According to HSE06 on r²SCAN geometries, a Ga atom (neighbours O at 1.83, 1.84 and 1.85 Å; H at 1.52 Å; nearest metal Ga at 2.97 Å; 1.52 Å from the defect) at an O vacancy holding one H (charge -1; as H on metal; the missing O was bonded to 1 In, 2 Ga and 1 Zn; nearest metals Zn at 1.6 Å, In at 2.0 Å, Ga at 2.3 Å, In at 3.2 Å and Ga at 3.4 Å) in amorphous InGaZnO4 of low density (5.24 g/cm³) (remark: such values missed their lab check; a learned potential made the glass; it may ionize in a larger cell; metals trap two of the electrons, and in HSE06 such forms are almost never as stable as charge +1) has a quadrupole coupling C_Q of ⁷¹Ga of -22.1 MHz and a field-gradient asymmetry η of 0.56.